cobalt on top of hafnium oxide | r²SCAN (remark: a learned potential made the glass; this method failed a lab check: effective work function on HfO₂) | WF_eff 4.29 eV
BiCo on amorphous ZrO2 | r²SCAN (remark: a learned potential made the glass; this method failed a lab check: effective work function on HfO₂) | WF_eff 4.24 eV
Ti3Co on amorphous SiO2 | r²SCAN (remark: a learned potential made the glass) | WF_eff 3.66 eV | vacuum work function of the separated metal slab 3.44 eV | unrelaxed W_sep 2.95 J m⁻²
Pd on amorphous SiO2 | r²SCAN (remark: a learned potential made the glass) | WF_eff 4.82 eV | vacuum work function of the separated metal slab 4.95 eV | unrelaxed W_sep 0.478 J m⁻²
TlSi on top of alumina | r²SCAN (remark: a learned potential made the glass; this method failed a lab check: effective work function on HfO₂) | WF_eff 4.09 eV
Ni3Hf on amorphous SiO2 | r²SCAN (remark: a learned potential made the glass) | WF_eff 4.18 eV | vacuum work function of the separated metal slab 4.14 eV | unrelaxed W_sep 1.26 J m⁻²
Au3Ni on amorphous HfO2 | r²SCAN (remark: a learned potential made the glass; this method failed a lab check: effective work function on HfO₂) | WF_eff 4.68 eV
Ir3Ru on top of alumina | r²SCAN (remark: a learned potential made the glass; this method failed a lab check: effective work function on HfO₂) | WF_eff 5.00 eV
MgMo on top of zirconia | r²SCAN (remark: a learned potential made the glass; this method failed a lab check: effective work function on HfO₂) | WF_eff 3.59 eV
Tc3Si on top of hafnium silicate | r²SCAN (remark: a learned potential made the glass; this method failed a lab check: effective work function on HfO₂) | WF_eff 4.25 eV
Ba3Nb on top of hafnium silicate | r²SCAN (remark: a learned potential made the glass; this method failed a lab check: effective work function on HfO₂) | WF_eff 3.66 eV
PtZn on top of silica | r²SCAN (remark: a learned potential made the glass) | WF_eff 3.98 eV | vacuum work function of the separated metal slab 4.33 eV | unrelaxed W_sep 0.308 J m⁻²
LuZr on top of alumina | r²SCAN (remark: a learned potential made the glass; this method failed a lab check: effective work function on HfO₂) | WF_eff 3.47 eV
cobalt monoantimonide on top of hafnium oxide | r²SCAN (remark: a learned potential made the glass; this method failed a lab check: effective work function on HfO₂) | WF_eff 4.79 eV
MoPt on top of alumina | r²SCAN (remark: a learned potential made the glass; this method failed a lab check: effective work function on HfO₂) | WF_eff 4.65 eV
ScTa on top of alumina | r²SCAN (remark: a learned potential made the glass; this method failed a lab check: effective work function on HfO₂) | WF_eff 3.57 eV